DFT results

diamond cubic Si in Fd-3m, Sn on Si's site next to a vacancy of Si, charge 0, spin 1, about D3d symmetry, nucleus: Si with 4 Si at 2.36 to 2.39 Å, 3.92 Å from the atom with the most spin, mean of 6 alike by DD-PBE0 on HSE06 geometries (remark: the ground state is unsure; the isotropic part lacks core polarization) => ²⁹Si isotropic hyperfine coupling constant -3.60 MHz, anisotropic HF interaction constant b for ²⁹Si (defined by A∥ = a + 2b) -0.92 MHz
beta-Si3N4, Pt-for-Si substitution (PtSi), charge -1, spin 1/2, about C1 symmetry, nucleus: Si with 4 N at 1.66 to 1.74 Å, 3.11 Å from the atom with the most spin by DD-PBE0 on HSE06 geometries (remark: the isotropic part lacks core polarization) => ²⁹Si isotropic hyperfine coupling constant -5.76 MHz, anisotropic HF interaction constant b for ²⁹Si (defined by A∥ = a + 2b) -0.91 MHz
α-quartz SiO2 in P3221, Ir on Si's site, charge +2, spin 1/2, about C2 symmetry, nucleus: Si with 4 O at 1.58 to 1.74 Å, 3.2 Å from the atom with the most spin, mean of 2 alike by PBEsol on HSE06 geometries (remark: the isotropic part lacks core polarization) => ²⁹Si isotropic hyperfine coupling constant -5.81 MHz, anisotropic HF interaction constant b for ²⁹Si (defined by A∥ = a + 2b) -1.03 MHz
4H-SiC, Fe-for-Si substitution (FeSi), 4H polytype, charge -1, spin 5/2, on the hexagonal site of Si, about C3v symmetry, nucleus: Si with 4 C at 1.85 to 1.89 Å, 3.09 Å from the atom with the most spin, mean of 3 alike by DD-PBE0 on HSE06 geometries (remark: the isotropic part lacks core polarization) => ²⁹Si isotropic hyperfine coupling constant -4.67 MHz, anisotropic HF interaction constant b for ²⁹Si (defined by A∥ = a + 2b) -0.61 MHz
zinc-blende SiGe, Cu-for-Si substitution (CuSi), an ordered alloy, charge 0, spin 1/2, about Cs symmetry, nucleus: Si with 4 Ge at 2.40 to 2.41 Å, 2.4 Å from the atom with the most spin by HSE (remark: not the lowest state that a search found; not HSE06's ground state; probably depends on the cell's size; a mean over unlike nuclei or directions; sensitive to the k-mesh; the isotropic part lacks core polarization) => ²⁹Si isotropic hyperfine coupling constant -9.28 MHz, anisotropic HF interaction constant b for ²⁹Si (defined by A∥ = a + 2b) -4.38 MHz